crystal	system	functional	remark	initial-state In 1s core-level shift (CLS) from the mean In binding energy in the defect-free film [eV]	In 1s binding energy shift in the initial-state approximation, relative to the same atom without the defect [eV]
amorphous-phase InGaZnO4	In atom (bonded to 5 O and 1 H; to 5 O without the defect; 1.93 Å from the defect) at interstitial H (charge -1; as H on metal; nearest metals Zn at 1.6 Å, In at 1.9 Å, Zn at 2.6 Å, Ga at 3.0 Å and In at 3.3 Å)	DFT-r2SCAN	not checked against measurements; a learned potential made the glass; usually not the lowest form at this charge; without the cell's charged background, about 0.2 eV higher per unit of positive charge; with the core hole its sign may differ	0.06	0.33
amorphous In-Ga-Zn oxide (In:Ga:Zn = 2:2:1)	In atom (bonded to 6 O; 4.00 Å from the defect) at interstitial H (charge -1; as a hydroxyl; nearest metals Zn at 2.4 Å, Zn at 2.5 Å, In at 2.8 Å, In at 2.9 Å and In at 2.9 Å)	DFT-r2SCAN	not checked against measurements; a learned potential made the glass; metals trap two of the electrons, and in HSE06 such forms are almost never as stable as charge +1; includes a lasting rearrangement of the glass; without the cell's charged background, about 0.2 eV higher per unit of positive charge; with the core hole its sign may differ	-0.38	0.01
amorphous mixed oxide of indium, gallium and zinc in the atomic proportions 3:1:1	In atom (with a share of the trapped electrons; neighbours O at 2.13, 2.18 and 2.34 Å; nearest metal Zn at 2.61 Å; 2.87 Å from the defect) at interstitial H (charge -1; as a hydroxyl; nearest metals In at 2.7 Å, In at 2.8 Å, In at 2.9 Å, Ga at 2.9 Å and Zn at 3.1 Å)	DFT-r2SCAN	not checked against measurements; a learned potential made the glass; it may ionize in a larger cell; metals trap two of the electrons, and in HSE06 such forms are almost never as stable as charge +1; includes a lasting rearrangement of the glass; without the cell's charged background, about 0.2 eV higher per unit of positive charge; with the core hole its sign may differ	0.30	0.11
amorphous In-Ga-Zn oxide (In:Ga:Zn = 1:2:1)	In atom (with a share of the trapped electrons; neighbours O at 2.11, 2.19, 2.34 and 2.43 Å; H at 2.22 Å; nearest metal Ga at 2.60 Å; 2.13 Å from the defect) at an O vacancy holding one H (charge -1; as H on metal; the missing O was bonded to 1 In, 1 Ga and 1 Zn; nearest metals Ga at 1.7 Å, In at 2.1 Å, Zn at 2.5 Å, Ga at 2.9 Å and Ga at 3.1 Å)	DFT-r2SCAN	not checked against measurements; a learned potential made the glass; it may ionize in a larger cell; metals trap two of the electrons, and in HSE06 such forms are almost never as stable as charge +1; without the cell's charged background, about 0.2 eV higher per unit of positive charge; with the core hole its sign may differ	-0.01	0.02
a-InGaO (In:Ga = 3:1)	In atom (bonded to 4 O; to 5 O without the defect; 3.57 Å from the defect) at an O vacancy holding one H (charge -1; as H on metal; the missing O was bonded to 3 In and 1 Ga; nearest metals In at 2.0 Å, Ga at 2.1 Å, In at 2.5 Å, In at 3.3 Å and In at 3.6 Å)	DFT-r2SCAN	not checked against measurements; a learned potential made the glass; it may ionize in a larger cell; metals trap two of the electrons, and in HSE06 such forms are almost never as stable as charge +1; includes a lasting rearrangement of the glass; without the cell's charged background, about 0.2 eV higher per unit of positive charge; with the core hole its sign may differ	0.09	0.06
amorphous mixed oxide of indium, gallium and zinc in the atomic proportions 2:1:1	In atom (bonded to 5 O; 2.67 Å from the defect) at an O vacancy holding one H (charge +1; as H on metal; the missing O was bonded to 3 In and 1 Zn; nearest metals In at 1.9 Å, In at 2.5 Å, Zn at 2.6 Å, In at 2.7 Å and In at 3.3 Å)	DFT-r2SCAN	not checked against measurements; a learned potential made the glass; includes a lasting rearrangement of the glass; without the cell's charged background, about 0.2 eV higher per unit of positive charge; with the core hole its sign may differ	0.08	0.19
amorphous mixed oxide of indium, gallium and zinc in the atomic proportions 5:1:3	In atom (bonded to 5 O; 3.00 Å from the defect) at interstitial H (charge -1; as a hydroxyl; nearest metals Zn at 2.7 Å, In at 2.8 Å, In at 2.8 Å, In at 2.8 Å and Zn at 2.9 Å)	DFT-r2SCAN	not checked against measurements; a learned potential made the glass; it may ionize in a larger cell; metals trap two of the electrons, and in HSE06 such forms are almost never as stable as charge +1; includes a lasting rearrangement of the glass; without the cell's charged background, about 0.2 eV higher per unit of positive charge; with the core hole its sign may differ	0.12	0.23
amorphous-phase In2O3	In atom (neighbours O at 2.11, 2.14, 2.20, 2.20 and 2.23 Å; H at 1.90 Å; nearest metal In at 3.11 Å; 1.9 Å from the defect) at interstitial H (charge -1; as H on metal; nearest metals In at 1.9 Å, In at 2.0 Å, In at 2.8 Å, In at 2.8 Å and In at 3.3 Å)	DFT-r2SCAN	not checked against measurements; a learned potential made the glass; usually not the lowest form at this charge; without the cell's charged background, about 0.2 eV higher per unit of positive charge; with the core hole its sign may differ	-0.25	-0.22
a-InZnO (In:Zn = 2:1)	In atom (bonded to 6 O; 3.26 Å from the defect) at an O vacancy (charge 0; the missing O was bonded to 3 In; nearest metals In at 1.4 Å, In at 2.1 Å, In at 2.4 Å, In at 3.3 Å and In at 3.3 Å)	DFT-r2SCAN	not checked against measurements; a learned potential made the glass; with the core hole its sign may differ	-0.14	-0.13
a-InGaO (In:Ga = 1:2)	In atom (bonded to 6 O; 2.82 Å from the defect) at interstitial H (charge -1; as a hydroxyl; nearest metals In at 2.6 Å, In at 2.8 Å, Ga at 2.9 Å, Ga at 3.0 Å and Ga at 3.4 Å)	DFT-r2SCAN	not checked against measurements; a learned potential made the glass; metals trap two of the electrons, and in HSE06 such forms are almost never as stable as charge +1; without the cell's charged background, about 0.2 eV higher per unit of positive charge; with the core hole its sign may differ	0.46	0.17
amorphous mixed oxide of indium, gallium and zinc in the atomic proportions 2:1:2	In atom (bonded to 5 O; 3.82 Å from the defect) at an O vacancy (charge 0; the missing O was bonded to 3 In and 1 Ga; nearest metals Ga at 1.8 Å, In at 2.0 Å, In at 2.4 Å, In at 2.5 Å and Ga at 3.5 Å)	DFT-r2SCAN	not checked against measurements; a learned potential made the glass; with the core hole its sign may differ	-0.16	-0.16
amorphous mixed oxide of indium, gallium and zinc in the atomic proportions 3:2:1	In atom (bonded to 5 O; to 6 O without the defect; 2.23 Å from the defect) at an O vacancy (charge +2; the missing O was bonded to 2 In and 2 Ga; nearest metals In at 2.2 Å, Ga at 2.2 Å, Ga at 2.3 Å, In at 2.4 Å and In at 3.0 Å)	DFT-r2SCAN	not checked against measurements; a learned potential made the glass; includes a lasting rearrangement of the glass; without the cell's charged background, about 0.2 eV higher per unit of positive charge; with the core hole its sign may differ	0.34	0.47
amorphous mixed oxide of indium, gallium and zinc in the atomic proportions 10:1:1	In atom (bonded to 5 O and 1 H; to 5 O without the defect; 1.98 Å from the defect) at interstitial H (charge -1; as H on metal; nearest metals In at 1.9 Å, In at 2.0 Å, Ga at 2.8 Å, Ga at 3.0 Å and In at 3.1 Å)	DFT-r2SCAN	not checked against measurements; a learned potential made the glass; usually not the lowest form at this charge; without the cell's charged background, about 0.2 eV higher per unit of positive charge; with the core hole its sign may differ	0.05	-0.07
amorphous mixed oxide of indium, gallium and zinc in the atomic proportions 3:1:2	In atom (bonded to 5 O; 2.76 Å from the defect) at interstitial H (charge -1; as a hydroxyl; nearest metals Zn at 2.3 Å, Zn at 2.5 Å, In at 2.8 Å, In at 2.8 Å and Zn at 2.9 Å)	DFT-r2SCAN	not checked against measurements; a learned potential made the glass; it may ionize in a larger cell; metals trap two of the electrons, and in HSE06 such forms are almost never as stable as charge +1; without the cell's charged background, about 0.2 eV higher per unit of positive charge; with the core hole its sign may differ	0.46	0.13
amorphous mixed oxide of indium, gallium and zinc in the atomic proportions 4:1:1	In atom (bonded to 6 O; 2.95 Å from the defect) at interstitial H (charge +1; as a hydroxyl; nearest metals Ga at 2.4 Å, In at 2.6 Å, In at 2.6 Å, In at 2.9 Å and Ga at 3.2 Å)	DFT-r2SCAN	not checked against measurements; a learned potential made the glass; without the cell's charged background, about 0.2 eV higher per unit of positive charge; with the core hole its sign may differ	0.03	0.25
a-InZnO (In:Zn = 1:1)	In atom (bonded to 6 O; 3.35 Å from the defect) at an O vacancy holding one H (charge -1; as H on metal; the missing O was bonded to 2 In and 1 Zn; nearest metals In at 1.6 Å, In at 1.8 Å, Zn at 2.3 Å, In at 3.2 Å and In at 3.3 Å)	DFT-r2SCAN	not checked against measurements; a learned potential made the glass; the structure isn't a minimum in HSE06; it may ionize in a larger cell; metals trap two of the electrons, and in HSE06 such forms are almost never as stable as charge +1; without the cell's charged background, about 0.2 eV higher per unit of positive charge; with the core hole its sign may differ	-0.08	-0.22
a-InZnO (In:Zn = 5:1)	In atom (bonded to 5 O; 3.80 Å from the defect) at an O vacancy holding two H (charge +2; as one H on metal and a hydroxyl; the missing O was bonded to 4 In and 1 Zn; nearest metals Zn at 2.0 Å, In at 2.3 Å, In at 2.6 Å, In at 2.7 Å and In at 2.8 Å)	DFT-r2SCAN	not checked against measurements; a learned potential made the glass; without the cell's charged background, about 0.2 eV higher per unit of positive charge; with the core hole its sign may differ	-0.11	0.10
a-InGaO (In:Ga = 1:1)	In atom (bonded to 5 O; 2.52 Å from the defect) at an O vacancy holding one H (charge +1; as H on metal; the missing O was bonded to 3 In; nearest metals In at 2.0 Å, In at 2.2 Å, In at 2.5 Å, Ga at 3.4 Å and In at 3.4 Å)	DFT-r2SCAN	not checked against measurements; a learned potential made the glass; without the cell's charged background, about 0.2 eV higher per unit of positive charge; with the core hole its sign may differ	-0.16	0.20
amorphous In-Zn oxide (In:Zn = 1:3)	In atom (bonded to 6 O; 2.81 Å from the defect) at an O vacancy holding two H (charge +2; as one H on metal and a hydroxyl; the missing O was bonded to 2 In and 2 Zn; nearest metals Zn at 1.8 Å, Zn at 2.3 Å, In at 2.5 Å, In at 2.6 Å and Zn at 2.8 Å)	DFT-r2SCAN	not checked against measurements; a learned potential made the glass; without the cell's charged background, about 0.2 eV higher per unit of positive charge; with the core hole its sign may differ	0.22	0.14
amorphous mixed oxide of indium, gallium and zinc in the atomic proportions 5:1:6	In atom (bonded to 6 O; to 5 O without the defect; 3.89 Å from the defect) at interstitial H (charge +1; as a hydroxyl; nearest metals Zn at 2.5 Å, In at 2.6 Å, In at 2.7 Å, In at 3.1 Å and Ga at 3.2 Å)	DFT-r2SCAN	not checked against measurements; a learned potential made the glass; without the cell's charged background, about 0.2 eV higher per unit of positive charge; with the core hole its sign may differ	0.06	0.00
amorphous In-Ga-Zn oxide (In:Ga:Zn = 4:2:3)	In atom (with a share of the trapped electrons; neighbours O at 2.18, 2.23, 2.23, 2.24 and 2.41 Å; nearest metal Zn at 2.85 Å; 4.45 Å from the defect) at interstitial H (charge -1; as a hydroxyl; nearest metals Zn at 2.6 Å, In at 2.6 Å, In at 2.7 Å, Ga at 2.8 Å and Ga at 3.1 Å)	DFT-r2SCAN	not checked against measurements; a learned potential made the glass; it may ionize in a larger cell; metals trap two of the electrons, and in HSE06 such forms are almost never as stable as charge +1; without the cell's charged background, about 0.2 eV higher per unit of positive charge; with the core hole its sign may differ	-0.10	-0.29